Calculated properties

| Compound | Symmetry | Case | Theory | Result | experiment |
|---|---|---|---|---|---|
| roquesite (copper indium sulfide) | - | - | DFT-PBE | cell parameter a 5.581 Å; unit-cell edge length c 11.22 Å | a = 5.528, c = 11.08 Å (chalcopyrite, 298 K) |
| ordered Sc0.4In0.2Al0.4N | R3m, no. 160 | Ge-for-In substitution (Ge_{In}), 1 out of 4 | DFT-PBEsol | cell parameter a 3.062 Å; unit-cell edge length c 37.57 Å; average distance from the dopant site to its 6 nearest neighbors 2.124 Å; relative variation of the volume per atom -1.299 % | - |
| Ba3SrNb2O9 | P-3m1 | Ti substituting for Nb, 1 in 4 | DFT-PBE | cell parameter a 5.976 Å; unit-cell edge length c 7.780 Å; average distance from the dopant site to its 3 nearest neighbors 1.846 Å; relative variation of the volume per atom -0.519 % | - |
| ordered Cd0.75Zn0.25S0.5Se0.5 | R3m, no. 160 | - | DFT-PBEsol | cell parameter a 4.116 Å; unit-cell edge length c 40.87 Å; volumetric mass density 5.188 g/cm³; nearest-neighbor distance averaged over all atoms 2.489 Å; minimum interatomic distance 2.314 Å | - |
| In3P2Sb | P2, no. 3 | - | DFT-PBEsol | cell parameter a 6.071 Å; unit cell dimension b 6.090 Å; unit-cell edge length c 9.591 Å | - |
| Bi2Se | P-3m1, no. 164 | - | DFT-PBEsol | cell parameter a 4.167 Å; unit-cell edge length c 23.98 Å; volumetric mass density 9.154 g/cm³; nearest-neighbor distance averaged over all atoms 3.009 Å; minimum interatomic distance 2.931 Å | - |
| Zr2Fe3Ga | P6_3/mmc, no. 194 | Sn-for-Ga substitution (Sn_{Ga}), 1 out of 6 | DFT-PBEsol | cell parameter a 4.973 Å; unit-cell edge length c 8.100 Å; average distance from the dopant site to its 6 nearest neighbors 2.583 Å; relative variation of the volume per atom 1.484 % | - |
| cubic perovskite rubidium magnesium hydride | - | - | DFT-PBEsol | cell parameter a 4.066 Å; volumetric mass density 2.786 g/cm³; nearest-neighbor distance averaged over all atoms 2.202 Å; average distance between Mg and its 6 nearest neighbours 2.033 Å | - |